A Ga atom (neighbours O at 1.82, 1.83 and 1.88 Å; H at 1.54 Å; nearest metal Ga at 2.95 Å; 1.54 Å from the defect) at an O vacancy holding one H (charge -1; as H on metal; the missing O was bonded to 1 In and 2 Ga; nearest metals Ga at 1.8 Å, Ga at 1.8 Å, In at 2.1 Å, Ga at 3.6 Å and Ga at 3.6 Å) in amorphous oxide with a metal composition of In:Ga:Zn = 2:3:1 was studied in HSE06 on r²SCAN geometries (remark: such values missed their lab check; a learned potential made the glass; it may ionize in a larger cell; metals trap two of the electrons, and in HSE06 such forms are almost never as stable as charge +1), where its gallium-71 quadrupolar coupling C_Q equals -15.9 MHz and its EFG tensor asymmetry equals 0.76.